Simulation summary

Ti2NbAl9 (space group P-1), neutral Al vacancy (V_Al) (site 2 of 4), simulation box of 24 atoms
functional: revPBE
DOS near EF (about ±0.4 eV): 0.530 states/eV per atom

Nb2V2CN3 (space group Imm2), neutral N vacancy (Vac_N) (next to 3 Nb and 3 V), simulation box of 32 atoms
functional: DFT (PBEsol)
remark: doubtful
DOS near EF (about ±0.4 eV): 0.441 states/eV per atom

W2SeTe3 (space group Pm), neutral interstitial H atom (H_i), simulation box of 24 atoms
functional: PBE+D3(BJ)
DOS near EF (about ±0.4 eV): 0.319 states/eV per atom

VN (space group P63/mmc), Al substituting for V, 1 in 18
functional: DFT (PBE)
DOS near EF (about ±0.4 eV): 0.552 states/eV per atom